DFT results

## Li$_{11}$TiP$_{5}$ [Cm]
r2SCAN results
heat of formation: -0.83 eV/atom

## CaMg2MnH8 [P-3m1]
r2SCAN results
heat of formation: -0.33 eV/atom

## Sc$_{5}$Cu$_{2}$Ga$_{5}$ [C2/m]
r2SCAN results
heat of formation: -0.59 eV/atom

## CaCuZnAl [R3m]
r2SCAN results
heat of formation: -0.28 eV/atom

## CsNa$_{3}$U$_{4}$Mo$_{2}$O$_{20}$ [P$\bar{1}$]
r2SCAN results
heat of formation: -2.81 eV/atom

## Rb3UPu2Se6 [C2/m]
r²SCAN+rVV10 results
heat of formation: -1.76 eV/atom

## Mg2ZrTi [P4mm]
r2SCAN results
heat of formation: 0.02 eV/atom

## Tl$_{3}$NpV$_{2}$S$_{6}$ [C2/m]
r2SCAN results
heat of formation: -1.13 eV/atom